Simulation summary

the ordered CdS0.75Te0.25(010) surface (space group Cm, No. 8) (10.6 Å film) was studied in r2SCAN+rVV10, where its conduction band minimum below the vacuum level equals 4.08 eV. Within HSE, the potassium iododichloride(11-20) surface (space group P63/mmc, No. 194) (7.5 Å film) is found to have a conduction band minimum below the vacuum level of 3.22 eV.